{"formula": "amorphous In-Ga oxide (In:Ga = 1:2)", "case": "Ga atom (bonded to 4 O; 3.08 Å from the defect) at interstitial H (charge +1; as a hydroxyl; nearest metals Ga at 2.4 Å, In at 2.6 Å, In at 2.7 Å, In at 3.0 Å and Ga at 3.1 Å)", "xc": "r2SCAN", "remark": "such values missed their lab check; a learned potential made the glass", "quadrupole coupling C_Q of ⁷¹Ga [MHz]": 11.2, "field-gradient asymmetry η": 0.68}
{"formula": "α-cristobalite SiO₂(101) slab terminated by 4.9 single Si–OH groups per nm² of surface", "case": "etch step H(g) → H (on the site's own Si), with the surface's Si-C parted (the first reaction of H• near the Si-O back bond of (*CH2)2(*O)SiF; CH2 in place of two of the site's O neighbours), cell area 1.63 nm²", "xc": "HSE06-D3(BJ)//r2SCAN+rVV10 with a ωB97M-V cluster correction", "remark": "not checked against measurements", "adsorption energy before reaction (negative if bound) [eV]": -0.03, "reaction energy (from the separated reactants to the product) [eV]": 0.20}
{"formula": "amorphous In-Ga oxide (In:Ga = 1:5)", "case": "H atom (neighbours In at 1.68 Å (which has 4 O), Ga at 2.13 Å (3 O); nearest O at 2.42 and 2.48 Å) at an O vacancy holding one H (charge -1; as H on metal; the missing O was bonded to 1 In and 2 Ga; nearest metals Ga at 1.4 Å, Ga at 1.6 Å, In at 2.4 Å, Ga at 2.9 Å and Ga at 3.4 Å)", "xc": "HSE06 on r2SCAN geometries", "remark": "such values missed their lab check, which had only other elements; a learned potential made the glass; metals trap two of the electrons, and in HSE06 such forms are almost never as stable as charge +1", "quadrupole coupling C_Q of ²H [MHz]": 0.074, "field-gradient asymmetry η": 0.19}
{"formula": "ordered inverse spinel zinc orthostannate", "sg": "No. 91", "case": "Na_Zn, at the 4a Wyckoff position, CN = 6 (O), d_avg = 2.12 Å, growth conditions most favourable for incorporation, Δμ(Na) = -2.42 eV, Δμ(Zn) = -2.18 eV, zero = pure element", "xc": "r2SCAN with HSE06 band edges + a polaron self-interaction correction", "remark": "not checked against measurements", "formation energy with Fermi level at valence band top (charge 0) [eV]": 2.15}
{"formula": "reaction TiCpCl2* → TiCpCl* + Cl* on Si/Ti-terminated Ti5Si3(0001)", "xc": "rev-vdW-DF2", "remark": "this method puts whole depositions too far uphill; the program warned about an electronic state; an adsorbate's ring lies on the surface, and has nearly left its metal", "reaction energy (each species adsorbed separately) [eV]": -0.60}
{"formula": "pristine rutile SnO₂(110)", "case": "F atom (in C5HF6O2; bonded to C; one of 6 alike) of reacted hexafluoroacetylacetone (enol) (split into C5HF6O2 (on Sn) and H (on O)), adsorbate coverage of 0.78 per nm²", "xc": "HSE06 ΔSCF on r2SCAN+rVV10 geometries", "remark": "not checked against measurements; other products may be lower", "core-level F 1s binding-energy shift (relative to F bonded to C in gaseous Hhfac, a mean over 6 such atoms) [eV]": -0.67}
{"formula": "the gas-phase oxidative addition IrCp + HI → IrHCpI", "xc": "PW6B95-D3(BJ)//ωB97X-D3(BJ)", "remark": "the same calculation in ωB97M-V missed its lab check on transition metals' reaction enthalpies; strong spin-orbit coupling is left out", "reaction enthalpy at 298 K [kJ/mol]": -376.6}
{"formula": "H/Cu(110) at a coverage of 1.4 atoms/nm²", "case": "recoil ejection of CuH from the surface, CuH with its shared ligands kicked outward normal to the surface, its Cu bonded to 7 surface Cu atoms and its H atoms making 2 bonds to surface Cu, Cu 0.51 Å under the uppermost atom, 0.72 nm², 0 K, one run at 4.787 eV recoil", "xc": "r2SCAN molecular dynamics", "gain in potential energy (at 13.99 fs) [eV]": 0.46, "gain in potential energy (at 29.39 fs) [eV]": 1.26, "gain in potential energy (at 44.79 fs) [eV]": 1.97, "gain in potential energy (at 64.16 fs) [eV]": 2.67, "gain in potential energy (at 88.36 fs) [eV]": 3.26, "gain in potential energy (at 115.86 fs) [eV]": 3.70}
{"formula": "A-lanthanum oxide", "case": "Co_La, charge +3, spin 5/2, about Cs symmetry, nucleus: O with 1 Co at 1.80 Å and 3 La at 2.59 to 2.75 Å, 1.8 Å from the atom with the most spin, mean of 2 alike", "xc": "r2SCAN on HSE06 geometries", "remark": "a lower, rearranged state exists; in a test radical the isotropic part was over 25% off the all-electron value", "isotropic ¹⁷O hyperfine coupling a [MHz]": -17.7, "axial ¹⁷O hyperfine coupling b (A∥ = a + 2b) [MHz]": 2.20}
{"formula": "the reaction CH3OH* → CH3O* + H* on Ru(0001) precovered with 2.5 acac per nm²", "case": "1.59 nm² cell, acac: acetylacetonate", "xc": "RPBE//rev-vdW-DF2", "remark": "the clean surface's cell may differ in width", "energy of the transition state less that on the clean surface, both relative to the gas [eV]": 0.96}
{"formula": "β-Ga2O3", "sg": "C2/m", "case": "Be on Ga's site, charge +1, spin 1, on the Ga site with 4 O at a mean 1.84 Å, about C1 symmetry, nucleus: Ga with 6 O at 1.91 to 2.13 Å, 4.25 Å from the atom with the most spin", "xc": "HSE06", "remark": "a lower, rearranged state exists", "quadrupole coupling eQVzz/h of ⁶⁹Ga [MHz]": 17.0, "field-gradient asymmetry η": 0.81, "net spin on the atom (in its Voronoi cell) [electrons]": -0.006, "net s spin on the atom (in its PAW sphere) [electrons]": -0.002, "net p spin on the atom (in its PAW sphere) [electrons]": -0.004, "net d spin on the atom (in its PAW sphere) [electrons]": -0.001}
{"formula": "zircon-type hafnium silicate", "case": "Se_O", "xc": "r2SCAN", "local moment on the Se atom (charge +5, in its PAW sphere) [μB]": 0.46, "local moment on the Se atom (charge +1, in its PAW sphere) [μB]": 0.47}
{"formula": "a-GaZnO (Ga:Zn = 2:1)", "case": "O atom (neighbours Ga at 1.93 Å (which has 4 O), Ga at 1.94 Å (4 O), Zn at 2.03 Å (4 O), Ga at 2.09 Å (5 O); 3.52 Å from the defect) at an O vacancy holding one H (charge +1; as H on metal; the missing O was bonded to 3 Ga; nearest metals Ga at 1.6 Å, Ga at 2.7 Å, Ga at 3.2 Å, Ga at 3.4 Å and Zn at 3.4 Å)", "xc": "r2SCAN", "remark": "such values missed their lab check; a learned potential made the glass; the sign means little, as η is near 1", "quadrupole coupling C_Q of ¹⁷O [MHz]": -4.43, "field-gradient asymmetry η": 0.96}
{"formula": "HfZrO₄ (HZO)", "sg": "No. 7", "case": "(Y_Zr + C_O) complex, polar orthorhombic phase, Hf and Zr in alternate (001) planes, charge +2, spin 1/2, on the O site with 2 Hf and 2 Zr at a mean 2.19 Å, about C1 symmetry, nucleus: O with 1 Zr at 2.09 Å, 2 Hf at 2.11 to 2.29 Å and 1 Y at 2.35 Å, 2.77 Å from the atom with the most spin", "xc": "HSE06", "principal ¹⁷O hyperfine value (smallest in size) [MHz]": -8.71, "principal ¹⁷O hyperfine value (middle in size) [MHz]": -8.96, "principal ¹⁷O hyperfine value (largest in size) [MHz]": -23.6, "core-polarization part of the isotropic ¹⁷O hyperfine coupling [MHz]": 3.62}
{"formula": "hydrolytic Ge–O scission in aqueous acid (H₃O⁺) of the Ge(OH)₃-OSiH₃ cluster representing the oxide of SiGe", "case": "associative attack at 1 molar etchant, with 4 more water molecules included explicitly", "xc": "r2SCAN-D4/SMD//B3LYP-D4", "remark": "this method missed its lab check; the change with temperature is unreliable; probably too high, as the hydronium must stay beside the bond", "log10 of the Eyring rate per bond in s⁻¹ (80 °C, 1 mol/L of etchant)": 4.3, "log10 of the Eyring rate per bond in s⁻¹ (160 °C, 1 mol/L of etchant)": 3.8}
{"formula": "TiC (titanium carbide)", "sg": "No. 225", "case": "Ir_Ti, element-rich limits at μi = μi(pure element) or where a vacancy formation energy reaches zero, other compounds neglected", "xc": "optB86b-vdW on r2SCAN geometries", "remark": "not checked against measurements", "solution energy (Ti-rich, Ir from bulk Ir) [eV]": 2.61, "solution energy (C-rich, Ir from bulk Ir) [eV]": 1.75}
{"formula": "Si–O bond scission in Si(CH₃)₂(OH)–OSiH₃ (low-k SiCOH cluster model) by HF together with H₃O⁺ in water", "case": "extra explicit H2O: 3, etchant: 1 mol/L, preassociated, pathway: direct, no adduct", "xc": "ωB97M-V/C-PCM//B3LYP-D4", "remark": "this method missed its lab check", "Gibbs energy of the reactant complex relative to the separated reactants (25 °C) [kJ/mol]": 20.0, "Gibbs energy of the transition state relative to the separated reactants (Si-F forms, Si-O breaks and 2 H transfers, 25 °C) [kJ/mol]": 80.8}
{"formula": "an extra Sb atom in amorphous Si3N4", "case": "mean over cells' lowest sites", "xc": "HSE06 on r2SCAN geometries", "remark": "not checked against measurements; a learned potential made the glass; the guest binds to a flaw of the glass in some cells; charge or spin leaves the guest in some cells", "transition level above valence band (0/-1) [eV]": 2.37}
{"formula": "aqueous reaction of water with the SiO₂ model cluster Si(OSiH₃)(OH)₂-OSiH₃ that breaks the Si–O bond", "case": "+6 explicit H2O, pure H2O, associative", "xc": "LC-ωPBE-D3(BJ)/SMD//B3LYP-D4", "remark": "this method missed its lab check; in ωB97M-V/SMD it lies below a neighboring minimum, so is no barrier from that side", "Gibbs energy of the first transition state relative to the separated reactants (Si-O forms and H transfer, 25 °C) [kJ/mol]": 70.2, "Gibbs energy of the third transition state relative to the separated reactants (Si-O breaks, 25 °C) [kJ/mol]": 68.6}
{"formula": "Cl_i point defect near the interface of a-Al₂O₃ on a-InGaZnO₄", "case": "interface 1, 0.9 Å inside the a-InGaZnO₄, the +1 charge state binding to 1 Ga and 1 Zn, the -1 state to 1 Ga and 1 Zn", "xc": "TASK", "remark": "one site in one model; one charge is only metastable; the glass itself may hold the carrier; includes a wider rearrangement of the stack; the defect moves or rebonds away from this site; not converged with the cell's size; the same calculation in HSE06 missed its lab check", "transition level above valence band of amorphous InGaZnO4 (0/-1) [eV]": -0.31}
{"formula": "gas-phase formation of SiClF₃ and BCl₂F from SiF₄ and BCl₃ via ligand exchange", "xc": "r2SCAN-D4//ωB97X-D3(BJ)", "remark": "not checked against measurements", "activation enthalpy at 298 K (from separated reactants, singlet path) [kJ/mol]": 107.4}
{"formula": "the reaction SiH3CH3* → SiH2CH3* + H* on Si-terminated TaSi2(10-12) precovered with 7.9 CH3 per nm²", "case": "1.53 nm² cell", "xc": "rev-vdW-DF2", "remark": "not checked against measurements; the surface itself rearranges; the layer rearranges into a lower form than its reference; an adsorbed state may be short-lived; the layer rearranges into a higher form than its reference, and a lower one may exist; the layer has a lower arrangement that the search missed", "reaction energy (each species adsorbed separately) [eV]": -0.50}
{"formula": "Ta₅N₆", "sg": "No. 193", "case": "Ca_Ta, lowest-energy inequivalent site", "xc": "r2SCAN", "Bader charge of Ca [e]": 1.37, "magnetic moment of Ca [μB]": 0, "relaxation volume [Å³]": 5.1, "shortest Ca-N distance [Å]": 2.24}
{"formula": "rutile germanium dioxide", "sg": "No. 136", "case": "Pdᵢ", "xc": "DD-RSH-CAM", "remark": "a lower state may be missing; this method missed its lab check on levels", "zero phonon line (electron capture at charge +3) [eV]": 2.66, "relaxation energy (electron capture at charge +3) [eV]": 1.24, "mean phonon energy (electron capture at charge +3) [meV]": 77, "lower bound on the Huang Rhys factor (electron capture at charge +3)": 16.2, "classical barrier to nonradiative capture (electron capture at charge +3) [eV]": 0.40, "emission peak if radiative (electron capture at charge +3) [eV]": 1.42}